Computed values

[ωB97M-V on a saddle from the learned potential OrbMol-v2] vapor-phase ligand metathesis of RuOF4 with AlCl3 giving RuOClF3 and AlCl2F (remark: not checked against measurements; DFT didn't confirm this saddle): zero-point-exclusive TS energy relative to the reactants at infinite separation (S = 0 path, elementary step 1 of 2) = -69.3 kJ/mol
[RPBE-D3//r2SCAN+rVV10] PH3 adsorbed on hydroxylated hexagonal La2O3(0001) with 10.0 OH per nm², coverage 0.83 per nm², intact (remark: not checked against measurements; one of several forms of this termination; the surface is metastable, as it has a lower form; a bond of the surface opens): adsorption energy (negative if bound) = -0.34 eV
[transition-state theory on HSE06-D3(BJ)//r2SCAN+rVV10] Si(100)-(2×1) passivated with one F per dimer atom (two per dimer), etch step (*Si)SiF3 → *SiF + SiF2(g) (SiF2 leaving; once the site has reacted with 2 F2), 1.18 nm² cell (remark: r2SCAN+rVV10 missed its lab check on barriers; the products lie above the transition state): log10 k for crossing the barrier at 25 °C (k in s⁻¹) = -24.1, log10 k for crossing the barrier at 250 °C (k in s⁻¹) = -8.1, log10 k for crossing the barrier at 600 °C (k in s⁻¹) = 0.4
[rev-vdW-DF2] bare (0001)-oriented α-Al2O3 substrate, ordered monolayer of the thiol C10H5F17S (R-SH → RS* + H*, R = 1H,1H,2H,2H-perfluorodecyl, H* on a surface anion), 3.41 molecules per nm², 2 per cell (remark: this kind of calculation missed its lab check): ML thickness (top atom of uncoated substrate to top atom of film, leaving out H) = 13.2 angstrom